Calculated properties

zincblende InAs, Mg substituting for In (Mg_In) / r²SCAN+rVV10 with HSE06 band edges + a hydrogenic model with r²SCAN's band mass (remark: spin-orbit coupling matters here, and is left out; this method missed its lab check) / ε(0/-) − E_v 0.02 eV / E_c − ε(0/-) 0.40 eV
amorphous ternary oxide containing gallium and zinc in a mole ratio of 1 to 1, O atom (bonded to 2 Ga and 2 Zn; 3.13 Å from the defect) at an O vacancy holding one H (charge +1; as H on metal; the missing O was bonded to 2 Ga and 2 Zn; nearest metals Zn at 1.8 Å, Zn at 2.0 Å, Ga at 2.5 Å, Zn at 3.0 Å and Ga at 3.0 Å) / r²SCAN (remark: such values missed their lab check; a learned potential made the glass; the sign means little, as η is near 1) / NQCC C_Q for ¹⁷O 2.81 MHz / η (EFG) 0.92
amorphous TiO2 with an OH density of 4.1 per nm², holding the product of O-H* + MoO2Cl2 → O-MoO2Cl* + HCl, reaction MoO2Cl* + H2 → MoHOCl(OH)*, 1.46 nm² cell / r²SCAN+rVV10 (remark: one patch of a glass that a learned potential made; the precursor's own reaction is doubtful) / H–O separation at the saddle point for the bond that forms 1.29 Å / Mo–H separation at the saddle point for the bond that forms 1.89 Å / H-H distance at the transition state, for a bond that the reaction breaks 0.96 Å / lower limit of the transition-state imaginary frequency 1356 cm⁻¹
t-Hf0.5Zr0.5O2:La (P42/nmc) with 12.5% La on the cation sublattice and 3.12% charge-compensating V_O on the O sublattice, clamped to the polar phase's (111) plane at +2% biaxial strain, in its own lowest orientation, one quasi-random Hf14Zr14La4O62 cell / r²SCAN (remark: not checked against measurements; the tetragonal cell is distorted, and is tetragonal only on average) / orientationally averaged ε_∞ 4.77
interstitial H near the interface of amorphous SiO2 on amorphous InGaZnO4 (model 2), 5.0 Å into the amorphous InGaZnO4 from interface 1, bonded to 1 O at charge +1, bonded to 2 In at charge -1, Fermi level at the VBM of amorphous InGaZnO4, against H2 molecules / HISS (remark: one site in one model; not checked against measurements) / formation energy for a defect charge of +1 -3.49 eV / formation energy for a defect charge of -1 4.50 eV
clean (111) facet of Cu, inhibitor layer of N,N-dimethylaniline (bound by PhNMe2 → C8H10N* + ½ H2), 1.48 nm² cell / RPBE//r²SCAN+rVV10 (remark: r2SCAN+rVV10 missed its lab check on layers' densities and losses; the full layer is unfavourable at 200 °C and 100 Pa; this layer may not form) / saturation coverage θ_sat (filled until no sites remain or further molecules gain over 0.5 eV less than the first) 2.7 molecules per nm²
gaseous SF3Cl, name: chlorotrifluorosulfur / ωB97X-D3(BJ) / stockholder (Hirshfeld) charge on S 0.45 e / lowest net atomic charge on F from Hirshfeld population analysis -0.19 e / max. Hirshfeld charge on one F atom -0.07 e / stockholder (Hirshfeld) charge on Cl 0.01 e
Mo_5 cluster on the bare CoSi2(111) surface, Si-Co-Si trilayer termination / r²SCAN+rVV10 (remark: this method missed its lab check; reactions weren't searched for, so a lower one may exist) / energy difference E(surface bonds broken) − E(lowest intact form) -0.42 eV
bare W(110), reaction [C3H7O]* + Hf(NMe2)4 → NMe2* + [C3H7O]Hf(NMe2)3 (Hf(NMe2)4 = tetrakis(dimethylamido)hafnium) at a full inhibitor layer of isopropanol (bound by iPrOH → C3H7O* + ½ H2; 4.0 per nm²), 1.48 nm² cell, gas at 10 Pa / transition-state theory on rev-vdW-DF2//r²SCAN+rVV10 (remark: not checked against measurements; a structure isn't fully relaxed; from a constrained structure, not a true saddle; includes a rearrangement of the surface; the final products' energy is unknown; the top may be a constrained point on the way into the layer; with estimated vibrations) / common logarithm of the net per-site reaction rate in s⁻¹ at 150 °C, competition from other reactions ignored -28.6 / common logarithm of the net per-site reaction rate in s⁻¹ at 250 °C, competition from other reactions ignored -24.5 / common logarithm of the net per-site reaction rate in s⁻¹ at 350 °C, competition from other reactions ignored -21.6
monoclinic HfO2 in P21/c, Ba on Hf's site, net spin 1 μB at charge +1 and 0 μB at charge 0 / HISS (remark: such values missed their lab check) / luminescence band width at 0 K for capture of an electron by the defect with charge +1 0.59 eV
amorphous In-Ga-Zn oxide (In:Ga:Zn = 4:1:1), In atom (bonded to 6 O; 2.63 Å from the defect) at interstitial H (charge -1; as a hydroxyl; nearest metals Ga at 2.5 Å, In at 2.6 Å, In at 2.7 Å, Ga at 2.8 Å and In at 3.1 Å) / HSE06 on r²SCAN geometries (remark: such values missed their lab check, which had only other elements; a learned potential made the glass; metals trap two of the electrons, and in HSE06 such forms are almost never as stable as charge +1; includes a lasting rearrangement of the glass) / ¹¹⁵In nuclear quadrupole coupling constant (C_Q) 143 MHz
clean TiN(100), aniline adsorbed, 1.16 nm² cell / transition-state theory on optB88-vdW//r²SCAN+rVV10 (remark: not checked against measurements) / activation energy for molecular desorption from the Arrhenius equation at 250 °C 1.21 eV / common logarithm of k_des in s⁻¹ for the molecularly adsorbed species leaving intact at 150 °C 3.2 / common logarithm of k_des in s⁻¹ for the molecularly adsorbed species leaving intact at 250 °C 6.0 / common logarithm of k_des in s⁻¹ for the molecularly adsorbed species leaving intact at 350 °C 7.9 / common logarithm of k_des in s⁻¹ for the molecularly adsorbed species leaving intact at 450 °C 9.2
gas-phase HCl activation by Mo(CO)5 through oxidative addition to yield MoHCl(CO)5 / transition-state theory with Eckart tunneling on ωB97M-V//ωB97X-D3(BJ) (remark: this method missed its lab check on rates; part of the path wasn't followed, so the barrier may be higher; overstated, as the saddle lies below the reactants; may be far slower at low pressure) / decadic logarithm of the reaction rate constant in cm³ per molecule per second at 100 °C in the high-pressure limit -11.7 / decadic logarithm of the reaction rate constant in cm³ per molecule per second at 200 °C in the high-pressure limit -11.9 / decadic logarithm of the reaction rate constant in cm³ per molecule per second at 300 °C in the high-pressure limit -12.0 / decadic logarithm of the reaction rate constant in cm³ per molecule per second at 400 °C in the high-pressure limit -12.0
two-atom system of uncharged Na and Re in free space, lowest electronic state found, relative to the separate atoms / scalar-relativistic MP2 (remark: not checked against measurements; lacks spin-orbit coupling, which matters here) / interaction energy at a separation of 0.9 Å 147.9 eV / interaction energy at a separation of 1 Å 96.33 eV / interaction energy at a separation of 1.1 Å 63.02 eV / interaction energy at a separation of 1.2 Å 41.79 eV / interaction energy at a separation of 1.3 Å 28.26 eV / interaction energy at a separation of 1.4 Å 19.10 eV
amorphous ternary oxide containing indium and zinc in a mole ratio of 1 to 3, O atom (bonded to 4 In; 3.81 Å from the defect) at an O vacancy (charge 0; the missing O was bonded to 2 In and 2 Zn; nearest metals Zn at 1.6 Å, Zn at 1.8 Å, In at 1.9 Å, In at 2.8 Å and Zn at 2.9 Å) / r²SCAN (remark: not checked against measurements; a learned potential made the glass; with the core hole its sign may differ) / initial-state oxygen 1s core-electron binding energy minus its mean value in the film without defects -0.06 eV / initial-state O 1s core-level binding energy shift relative to the same atom in the defect-free structure -0.09 eV
[Cu(C6H15NO3)(H2O)]⁺(aq), roughly tetrahedral, singlet, ligand bound by 2 alcohol OH and 1 amine N, protonated at alcohol O and coordinated alcohol O ×2; ligand, in any protonation state: triethanolamine / B3LYP-D4/C-PCM with no outer waters / copper–amine nitrogen bond length 2.139 Å / shortest bond length from Cu to the ligand's alcohol OH 2.203 Å / longest bond length from Cu to the ligand's alcohol OH 2.250 Å / Cu–O distance to the aqua ligand 2.047 Å
gas-phase reaction TiBr4 + HF → TiFBr3 + HBr / PBE0-D3(BJ) / absolute value of the TS imaginary frequency 549 cm⁻¹ / TS F-H bond distance (cleaving bond) 1.209 Å / TS Ti-Br bond distance (cleaving bond) 2.764 Å / d(Br-H) of the forming bond in the transition state 1.625 Å / d(Ti-F) of the forming bond in the transition state 1.943 Å
the reaction BHN(C(CH3)(NCH3))(CH3)* → BN(C(CH3)(NCH3))(CH3)* + H* on Ni(111) / r²SCAN+rVV10//rev-vdW-DF2 (remark: the same calculation in rev-vdW-DF2 missed its lab check) / activation energy from the adsorbed reactant 0.13 eV
gas-phase reaction YCp2(OSiMe3) → YCp2 + OSiMe3 / CCSD(T)//PBE0-D3(BJ) (remark: not checked against measurements; the program warned about an electronic state) / bond dissociation energy at 298 K (as an enthalpy) 568.6 kJ mol⁻¹
Si(SiH3)3-H + H3PO4 (Si-H cleavage in water, Si cluster model), 3 further explicit waters, etchant at 1 mol/L, direct path with no adduct / ωB97M-V/SMD//B3LYP-D4 (remark: this method missed its lab check) / E_elec(RC) rel. to isolated reactants -29.4 kJ mol⁻¹ / electronic energy of the transition state relative to the separated reactants (Si-O forms, Si-H breaks and 2 H transfers) 78.2 kJ/mol / E_elec(PC) rel. to isolated reactants -53.6 kJ mol⁻¹
freestanding (110)-oriented cubic Fm-3m ZrO2 thin film with a thickness of 5 cation layers, bare, held to its symmetry / r²SCAN+rVV10 (remark: not checked against measurements; keeps its phase only while its symmetry is held) / interlayer spacing between cation layers 1 and 2 (numbered from the surface, averaged over both faces) 1.449 Å / interlayer spacing between cation layers 2 and 3 (numbered from the surface, averaged over both faces) 1.935 Å
wurtzite GaN in P63mc, Co migration by the interstitial mechanism, path: the lowest for long-range travel within one plane, charge +2 / HSE06 (remark: not checked against measurements) / E_m 1.32 eV / ΔV_m (> 0 if the migration barrier rises under compression) 4.5 Å3
PF3* on Ru/Si-terminated RuSi(110) (CsCl-type), 0.97 nm² cell / optB88-vdW//rev-vdW-DF2 (remark: not checked against measurements) / average adsorption energy per adsorbate at a coverage of 1.0 nm⁻² (negative if bound) -1.53 eV / average adsorption energy per adsorbate at a coverage of 2.1 nm⁻² (negative if bound) -1.54 eV / average adsorption energy per adsorbate at a coverage of 3.1 nm⁻² (negative if bound) -1.53 eV / average adsorption energy per adsorbate at a coverage of 4.1 nm⁻² (negative if bound) -1.51 eV / average adsorption energy per adsorbate at a coverage of 5.1 nm⁻² (negative if bound) -1.25 eV / average adsorption energy per adsorbate at a coverage of 6.2 nm⁻² (negative if bound) -0.92 eV
two-atom system of uncharged Mo and Xe in free space, lowest electronic state found, relative to the separate atoms / scalar-relativistic PBE0 (remark: not checked against measurements) / interaction energy at a separation of 0.8 Å 649.9 eV / interaction energy at a separation of 0.9 Å 417.6 eV / interaction energy at a separation of 1 Å 277.1 eV / interaction energy at a separation of 1.1 Å 186.8 eV / interaction energy at a separation of 1.2 Å 126.7 eV / interaction energy at a separation of 1.3 Å 87.44 eV
a-InGaZnO4 obtained at a quenching rate of 270 K ps⁻¹, H atom (of a hydroxyl; nearest O at 0.984 and 1.71 Å; its O has Zn at 1.97 Å (which has 5 O), In at 2.13 Å (6 O)) at interstitial H (charge +1; as a hydroxyl; nearest metals Zn at 2.3 Å, In at 2.6 Å, Ga at 2.6 Å, Zn at 2.7 Å and In at 3.0 Å) / r²SCAN (remark: such values missed their lab check, which had only other elements; a learned potential made the glass) / quadrupolar coupling C_Q(²H) 0.229 MHz / η (EFG) 0.04
N at the Σ7 (321)[-111] symmetric tilt grain boundary in bcc Mo, most stable interstitial site, one solute atom per 0.93 nm² / r²SCAN (remark: this method missed its lab check) / segregation energy relative to an interstitial site in bulk Mo (negative = favorable segregation) -1.74 eV
model 2 of the SiO2/Si(001) interface, O atom (bonded to 2 Si at 1.59 Å with an angle of 163°; 3.6 Å from the defect's centre; 3.9 Å into the amorphous SiO2 from the interface) at an O vacancy (charge 0; 2.5 Å into the amorphous SiO2 from the interface) in a stack / PBEsol ΔSCF on HSE06 geometries (remark: atoms' shifts narrowly missed their lab check; one small model of the interface) / ΔBE (O 1s, same atom, with defect minus without) -0.09 eV / initial-state O 1s binding energy shift relative to the same atom in the defect-free structure -0.08 eV / screening part of the defect-induced O 1s core-level shift (same atom, with vs. without the defect) -0.01 eV
P63mc 4H-SiC with 2.08% As occupancy of the Si sublattice (1.0×10²¹ cm⁻³), periodic array of neutral dopants, site beside 4 C (quasi-cubic), at the undoped r2SCAN lattice, site symmetry 3m, no spin-orbit coupling / LAK on r²SCAN geometries (remark: the same calculation in HSE06 missed its lab check; another form is close in energy, and other methods may prefer it) / calculated shift in band-gap energy when the undoped host is given as many electrons, balanced by a uniform positive background charge -0.025 eV / optical effective mass for the same electron doping modelled by a uniform neutralising background instead of dopants 0.441 m_e / intraband plasma frequency of the pure host at equal electron doping with a homogeneous neutralizing background 1.77 eV
clean NiAl(110), Co atom (bonded to 7 C, and to Al of the surface) of intact adsorbed CoCp(CO)2, coverage 1.08 per nm² / RPBE ΔSCF on r²SCAN+rVV10 geometries (remark: its lab check passed, but had no case like this; its calibration, in a metal, may not carry over; less sure for a transition metal in a compound) / Co 2p3/2 core-level binding energy (CLBE, Fermi-level reference, aligned to one measured peak) 779.06 eV
a-Al2O3 with a surface OH coverage of 7.2 per nm², reaction Zr(NMe2)4 → Zr(NMe2)3* + NMe2* (Zr(NMe2)4 = tetrakis(dimethylamido)zirconium), 1.11 nm² cell / optB88-vdW//r²SCAN+rVV10 (remark: r2SCAN+rVV10 missed its lab check on barriers; crowded by its periodic images; one patch of a glass that a learned potential made; other bonds change too; the saddle may be that of another motion; the slab has a lower form) / apparent activation energy relative to the separated reactants -1.28 eV
uncovered (0001) face of ruthenium, Cl atom (in Cl4W; bonded to W) of the adsorbed product of the step WCl5 → WCl4* + Cl*, coverage 0.99 per nm² / r²SCAN ΔSCF on r²SCAN+rVV10 geometries (remark: its lab check passed, but had no case like this; the product may have lower forms) / Cl 2p3/2 core-level binding energy (CLBE, Fermi-level reference, aligned to one measured peak) 198.13 eV
dissociative ionization of gaseous HfCl(OH)3 to HfCl(OH)2⁺ + OH + 2e⁻ by electron impact / B2GP-PLYP-D3(BJ)//ωB97X-D3(BJ) (remark: not checked against measurements) / 0 K thermochemical limit for the reaction 12.60 eV